Fe₂Ni [P3̄m1]
functional: WC
density of states within about 0.2 eV of the Fermi level: 1.155 states/eV per atom
mean Fermi velocity: 2.689 10⁵ m/s
spin polarisation near the Fermi level: -18.78 %
largest spin moment on one atom: 2.392 μB

InGaAsBi [P3m1], on the lattice of InGaAsSb
functional: DFT-r2SCAN
remark: doubtful
density of states within about 0.2 eV of the Fermi level: 0.165 states/eV per atom

Re₂SSe₃, sheet, same cell size and shape as Ta₂Se₃S
functional: MS2
density of states within about 0.2 eV of the Fermi level: 0.666 states/eV per atom
spin polarisation near the Fermi level: 6.92 %
largest spin moment on one atom: 0.208 μB

PdRu [P4/mmm], same cell size and shape as NiRu
functional: LDA (VWN)
density of states within about 0.2 eV of the Fermi level: 1.174 states/eV per atom
mean Fermi velocity: 5.176 10⁵ m/s

AsNPbZr [P3m1]
functional: r2SCAN+rVV10
density of states within about 0.2 eV of the Fermi level: 0.382 states/eV per atom
mean Fermi velocity: 7.581 10⁵ m/s

MoSi₄Ti₂Zr [C2/m]
functional: LDA (VWN)
density of states within about 0.2 eV of the Fermi level: 0.569 states/eV per atom

In₂NSb [R3m], uniaxial strain ∥ [112̄0]: -0.75%
functional: DFT-r2SCAN
density of states within about 0.2 eV of the Fermi level: 0.294 states/eV per atom
energy relative to the unstrained cell: 0.208 meV/atom
uniaxial stress, positive in tension: -0.398 GPa

AuCuSn₂ [P6̄m2]
functional: TPSS
density of states within about 0.2 eV of the Fermi level: 0.358 states/eV per atom

monoclinic CoGe [C2/m], applied [010]–[100] shear of +3%
functional: DFT-PBE
density of states within about 0.2 eV of the Fermi level: 0.577 states/eV per atom
energy relative to the unstrained cell: 3.675 meV/atom
shear stress: 2.925 GPa

AgAl₄Co₂Ni [Pmmm], -1.5% uniaxial deformation along [100], cell otherwise fixed
functional: DFT-PBEsol
density of states within about 0.2 eV of the Fermi level: 0.439 states/eV per atom
spin polarisation near the Fermi level: 4.88 %
largest spin moment on one atom: 0.454 μB
energy relative to the unstrained cell: 2.229 meV/atom
uniaxial stress, positive in tension: -3.645 GPa

NiPt₃Si₄ [Pm], -1% equibiaxial strain in (010)
functional: DFT-PBE
density of states within about 0.2 eV of the Fermi level: 0.272 states/eV per atom
energy relative to the unstrained cell: 2.158 meV/atom
mean in-plane stress, positive in tension: -2.533 GPa

Co₂RuSi₆ [P3̄m1]
functional: LAK
density of states within about 0.2 eV of the Fermi level: 0.336 states/eV per atom